DFT results

PBE+D3(BJ) gives a substitutional lead impurity at the bismuth site in demicheleite-(Br) (BiSBr) (12.5% Pb-doped) (remark: doubtful) a net spin moment of the cell of 0.112 μB and a largest spin moment on one atom of 0.021 μB.

HSE06 predicts that a substitutional iodine impurity at the selenium site (site 1 of 3) in trigonal In₃GaSe₃S (P3m1) (sublattice concentration 1/12) (remark: doubtful) has a net spin moment of the cell of 0.000 μB and a largest spin moment on one atom of 0.000 μB.